Simulation summary

Q: What does PET-OMAD-S+D3(BJ) (machine-learned potential) give for cubic BAs in F-43m?
A: The longitudinal speed of sound in a polycrystal is 7.340 km/s, the transverse speed of sound in a polycrystal is 4.552 km/s and the elastic Debye temperature is 630.5 K.
Experiment gives it a Debye temperature of 800 K (zincblende).

Q: What does DFT-PBEsol give for NaLiAl2O4 in C2221?
A: The longitudinal speed of sound in a polycrystal is 7.390 km/s, the transverse speed of sound in a polycrystal is 4.051 km/s and the elastic Debye temperature is 594.0 K.